DFT results

am-InGaZnO4, H atom (neighbours Ga at 1.73 Å (which has 4 O), In at 2.11 Å (5 O), In at 2.45 Å (5 O); nearest O at 2.56 and 2.66 Å) at an O vacancy holding one H (charge +1; as H on metal; the missing O was bonded to 3 In and 1 Ga; nearest metals Ga at 1.9 Å, In at 2.2 Å, In at 2.4 Å, In at 2.6 Å and Ga at 3.6 Å) / r2SCAN (remark: such values missed their lab check, which had only other elements; a learned potential made the glass) / ²H QCC (C_Q): 0.055 MHz / asymmetry ηQ of the quadrupole coupling tensor: 0.22
a-InGaZnO (In:Ga:Zn = 2:1:1), H atom (neighbours Zn at 1.66 Å (which has 4 O), In at 1.84 Å (4 O); nearest O at 2.61 and 2.73 Å) at an O vacancy holding two H (charge 0; as two H on metals; the missing O was bonded to 1 In, 1 Ga and 2 Zn; nearest metals In at 1.9 Å, Ga at 2.0 Å, Zn at 2.1 Å, Zn at 2.2 Å and Zn at 3.6 Å) / r2SCAN (remark: such values missed their lab check, which had only other elements; a learned potential made the glass) / ²H QCC (C_Q): 0.089 MHz / asymmetry ηQ of the quadrupole coupling tensor: 0.01
a-InGaZnO (In:Ga:Zn = 1:1:2), H atom (of a hydroxyl; nearest O at 0.981 and 1.95 Å; its O has Ga at 1.88 Å (which has 4 O), Zn at 2.04 Å (4 O)) at interstitial H (charge +1; as a hydroxyl; nearest metals Ga at 2.3 Å, Zn at 2.4 Å, Ga at 2.7 Å, Zn at 2.9 Å and Ga at 3.6 Å) / HSE06 on r2SCAN geometries (remark: such values missed their lab check, which had only other elements; a learned potential made the glass) / ²H QCC (C_Q): 0.248 MHz / asymmetry ηQ of the quadrupole coupling tensor: 0.13
am-Ga2O3, H atom (neighbours Ga at 1.58 Å (which has 3 O), Ga at 2.06 Å (5 O); nearest O at 2.49 and 2.52 Å) at interstitial H (charge -1; as H on metal; nearest metals Ga at 1.6 Å, Ga at 2.1 Å, Ga at 2.8 Å, Ga at 2.8 Å and Ga at 3.5 Å) / LAK on r2SCAN geometries (remark: such values missed their lab check, which had only other elements; a learned potential made the glass; usually not the lowest form at this charge) / ²H QCC (C_Q): 0.071 MHz / asymmetry ηQ of the quadrupole coupling tensor: 0.33
a-InGaZnO (In:Ga:Zn = 3:1:2), H atom (neighbours Zn at 1.71 Å (which has 4 O), In at 1.88 Å (4 O); nearest O at 2.55 and 2.59 Å) at interstitial H (charge -1; as H on metal; nearest metals Zn at 1.7 Å, In at 1.9 Å, In at 2.8 Å, Zn at 3.0 Å and Zn at 3.2 Å) / r2SCAN (remark: such values missed their lab check, which had only other elements; a learned potential made the glass; usually not the lowest form at this charge; includes a lasting rearrangement of the glass) / ²H QCC (C_Q): 0.051 MHz / asymmetry ηQ of the quadrupole coupling tensor: 0.57
amorphous In-Ga-Zn oxide (In:Ga:Zn = 4:2:3), H atom (neighbours In at 1.88 Å (which has 5 O), Ga at 1.97 Å (4 O), Ga at 2.06 Å (4 O); nearest O at 2.43 and 2.44 Å) at interstitial H (charge -1; as H on metal; nearest metals In at 1.9 Å, Ga at 2.0 Å, Ga at 2.1 Å, Ga at 2.8 Å and Zn at 3.4 Å) / r2SCAN (remark: such values missed their lab check, which had only other elements; a learned potential made the glass; usually not the lowest form at this charge) / ²H QCC (C_Q): -0.037 MHz / asymmetry ηQ of the quadrupole coupling tensor: 0.47
amorphous In-Ga oxide (In:Ga = 1:5), H atom (neighbours Ga at 1.74 Å (which has 4 O), In at 1.95 Å (5 O); nearest O at 2.43 and 2.58 Å) at interstitial H (charge -1; as H on metal; nearest metals Ga at 1.7 Å, In at 2.0 Å, Ga at 3.1 Å, Ga at 3.2 Å and Ga at 3.2 Å) / HSE06 on r2SCAN geometries (remark: such values missed their lab check, which had only other elements; a learned potential made the glass; usually not the lowest form at this charge; includes a lasting rearrangement of the glass) / ²H QCC (C_Q): 0.047 MHz / asymmetry ηQ of the quadrupole coupling tensor: 0.51
a-InGaZnO (In:Ga:Zn = 10:1:1), H atom (neighbours In at 1.79 Å (which has 3 O), In at 2.06 Å (5 O); nearest O at 2.51 and 2.77 Å) at an O vacancy holding one H (charge +1; as H on metal; the missing O was bonded to 3 In; nearest metals In at 1.8 Å, In at 2.2 Å, In at 2.3 Å, In at 3.2 Å and In at 3.6 Å) / r2SCAN (remark: such values missed their lab check, which had only other elements; a learned potential made the glass) / ²H QCC (C_Q): 0.064 MHz / asymmetry ηQ of the quadrupole coupling tensor: 0.32